Q: What does WC give for CoScZnZr in P4mm, tetragonal (+3% shear deformation between [001] and [100])?
A: The density of electronic states g(E) within roughly 0.2 eV on either side of the Fermi level is 0.781 states/eV per atom, the ⟨v_F⟩ is 2.571 10⁵ m/s, the spin polarization around the Fermi energy is 0.08 % and the maximum spin magnetic moment on a single atom is 0.808 Bohr magnetons.

Q: What does SCAN give for GeTe3 in P4/mmm (remark: doubtful)?
A: The density of electronic states g(E) within roughly 0.2 eV on either side of the Fermi level is 0.389 states/eV per atom and the ⟨v_F⟩ is 11.18 10⁵ m/s.

Q: What does EV93 give for As2In5N2P in R3m, rhombohedral (+2.4% biaxial (0001) strain at constant perpendicular cell length)?
A: The density of electronic states g(E) within roughly 0.2 eV on either side of the Fermi level is 0.079 states/eV per atom.

Task: estimate the DFT-LDA result for Al2AsGaInN3 in Pm, monoclinic.
Answer: density of electronic states g(E) within roughly 0.2 eV on either side of the Fermi level 0.129 states/eV per atom

Q: What does MS-B86bl give for AsAuCu2Te4 in I-42m, tetragonal (in the unit cell of AgCu2AsTe4)?
A: The density of electronic states g(E) within roughly 0.2 eV on either side of the Fermi level is 0.321 states/eV per atom.

Task: estimate the HSE12s result for GaSiSrZn2 in I4mm, tetragonal (+2.4% axial strain in the [100] direction).
Answer: density of electronic states g(E) within roughly 0.2 eV on either side of the Fermi level 0.213 states/eV per atom, strain-induced change in total energy 3.957 meV per atom and σ (uniaxial, tension positive) 2.546 GPa

Task: estimate the r2SCAN+rVV10 result for SnTe2Zn in R-3m, rhombohedral.
Answer: density of electronic states g(E) within roughly 0.2 eV on either side of the Fermi level 0.174 states/eV per atom

Q: What does GGA-PBEsol give for CoGe4Pd in R-3m, rhombohedral (-3% biaxial (0001) strain at constant perpendicular cell length)?
A: The density of electronic states g(E) within roughly 0.2 eV on either side of the Fermi level is 0.323 states/eV per atom, the strain-induced change in total energy is 26.66 meV per atom and the mean in-plane normal stress in the tension-positive convention is -9.243 GPa.